First-principles data

Calculations on an As_O center (site 2 of 2) in NaHgPO4 (Cmcm) (1/16 substitution) with GAM yield a net spin moment of the cell of 1 μB and a largest spin moment on one atom of 0.394 μB.
Calculations on a Ba_Sr center in Sr2PdGa10 (I4/mmm) (1/4 substitution) with r²SCAN+SOC (remark: doubtful: it includes the strain energy of another functional's geometry) yield a substitution energy of -0.07 eV.
Calculations on a (100) slab of Rb2PtAs2 (Cmcm) (t_film = 9.9 Å) with PET-OMat-S (machine-learned potential) yield a surface energy of 0.21 J/m².
With DFT (r2SCAN), we obtain for a (100) slab of Ti3TaW4 (Cmm2) (t_film = 4.7 Å) a mean distance to the nearest neighbour of 2.577 Å, a distance between the film's outermost nuclei of 3.187 Å and a shortest distance between two atoms of 2.479 Å.
Calculations on a neutral Y_Pd center in YPdAs2 (C2/m) (32-atom supercell, elemental reference states) with DFT (PBEsol) (remark: doubtful: it relaxed to a cell whose proportions differ from the given one's by over 8%) yield a defect formation energy of -0.77 eV.
Calculations on a (100) slab of Sn2SiGe3 (I-4m2) (H-passivated thin film, t = 8.4 Å) with MGGAC yield an ionization potential of 4.89 eV.
With optB88-vdW, we obtain for AgSnBi (R-3m) a density of states within about 0.4 eV of the Fermi level of 0.313 states/eV per atom.
With DFT (PBEsol), we obtain for a Cs_K center (next to 7 K and 4 P) in K5AuP2 (P63/mmc) (1/30 substitution) a substitution energy of 0.03 eV.
Calculations on MgHf2Ir3 (P4/mmm) with DFT (PBEsol) yield an energy of formation of -0.77 eV per atom.
Calculations on a (11-20) slab of RuNi (P3m1) (t_film = 5.2 Å) with HSEsol yield a calculated band gap of 0.00 eV.
Calculations on a neutral Co vacancy in Ca3CoMnO6 (R-3c) (44-atom cell, from the pure elements) with r²SCAN+rVV10 (remark: doubtful: it includes the strain energy of another functional's geometry) yield a defect formation energy of 1.12 eV.
With DFT (r2SCAN), we obtain for Li2TlCl3 (P-4m2) a bulk modulus of 27 GPa.
With DFT (PBEsol), we obtain for a (010) slab of WRu6Al5 (Cmmm) (t_film = 12.7 Å) a work function of 4.73 eV.
Calculations on RuAuZn2 (P4/mmm) with hybrid DFT (HSE06) yield a density of states within about 0.4 eV of the Fermi level of 0.275 states/eV per atom.
Calculations on the (100) surface of Ca4GeS5 (I4) (17.7 Å film) with hybrid DFT (HSE06) yield a calculated smallest direct gap of 3.258 eV.
With hybrid DFT (HSE06), we obtain for a neutral H_i center in CdIn2GeO6 (R3) (40-atom supercell, elemental reference states) (remark: doubtful: it includes the strain energy of another functional's geometry) a defect formation energy of 0.95 eV.
Calculations on MgV2Ir3 (P4/mmm) with BLYP (remark: doubtful: it includes the strain energy of another functional's geometry) yield an energy of formation of -0.54 eV per atom.
With DFT (r2SCAN), we obtain for an Y_Sr center (site 1 of 2) in Sr2Ag2SeTeF2 (P4mm) (1/8 substitution) a lattice constant a of 4.216 Å, a lattice constant c of 9.586 Å, a mean distance from the doped site to its 4 nearest neighbours of 2.300 Å and a change in volume per atom of -0.682 %.
Calculations on CuAgGa4As2Te4 (C222) with hybrid DFT (HSE06) yield a calculated band gap of 0.70 eV.
With PBEsol+DMFT, we obtain for a (111) slab of Mg2Rh6C (Fm-3m) (t_film = 4.5 Å) a largest lasting moment of a d shell in the paramagnet of 0.180 μB, a largest instantaneous moment of a d shell of 1.227 μB and a mass enhancement of the quasiparticles of 1.302.
Calculations on a (010)-oriented film of TaWMo2 (around 9 Å in thickness, indices relative to the ordered structure's axes, outermost Mo exchanged for Ti) with DFT (PBEsol) yield a density of states within about 0.2 eV of the Fermi level of 1.119 states/eV per atom.
Calculations on an As_Nb center in A15 niobium-tin (Pm-3n) (1/24 substitution) with DFT (r2SCAN) yield a lattice constant a of 5.305 Å, a mean distance from the doped site to its 14 nearest neighbours of 3.118 Å and a change in volume per atom of 0.020 %.
With DFT (PBEsol), we obtain for a two-dimensional crystal of CeH2P2O6 an ionization potential of 6.69 eV.
With DFT (LDA), we obtain for U3RuRh2Sn3 (P-6) a density of states within about 0.4 eV of the Fermi level of 2.015 states/eV per atom, a spin polarisation near the Fermi level of 69.97 % and a largest spin moment on one atom of 1.765 μB.